Within DFT-r2SCAN, LaVSi<sub>3</sub> in P6<sub>3</sub>/mmc is found to have a shear modulus of 81.2 GPa, a Young's modulus of 191 GPa, a Poisson ratio of 0.17, a density of 4.97 g/cm³, a hydrostatic bulk modulus of 94.5 GPa and a universal anisotropy index of 0.15.
Within DFT-r2SCAN, Hf<sub>2</sub>Be<sub>2</sub>Tl in Cmmm is found to have a volume of 16.4 Å³/atom.
ZrNiPdAl in P-3m1 was studied in DFT-r2SCAN, where its nearest neighbours (Ni–Al) equals 2.50 Å, its nearest neighbours (Pd–Al) equals 2.53 Å and its nearest neighbours (Zr–Ni) equals 2.60 Å.
Within DFT-r2SCAN, Cr<sub>2</sub>CoB<sub>2</sub> in Immm is found to have a plasma frequency of 2.52 eV, a rms Fermi velocity of 1.59 ×10⁵ m/s, a resistivity times mean free path of 12.9 ×10⁻¹⁶ Ω m², a lowest plasma frequency of 2.02 eV, a highest plasma frequency of 2.76 eV and a resistivity times mean free path along best axis of 10.9 ×10⁻¹⁶ Ω m².
V<sub>2</sub>MoSe<sub>6</sub> in C2/m was studied in DFT-r2SCAN, where its mean spins with what they induce (V) equals 0.55 μB.
RhPdB in C2/m was studied in DFT-r2SCAN, where its states at the Fermi level per eV per atom of its element (Rh 4d) equals 0.68, its states at the Fermi level per eV per atom of its element (Pd 4d) equals 0.32 and its states at the Fermi level per eV per atom of its element (B 2p) equals 0.17.
Within DFT-r2SCAN, VMn2Fe5 in I4/mmm is found to have a calculated band gap of 0.00 eV.
Y2NiAg in P21/m was studied in DFT-r2SCAN, where its colour CIELAB (L*) equals 80, its colour CIELAB (a*) equals 0.00, its colour CIELAB (b*) equals 4 and its colour CIELAB (C*) equals 4.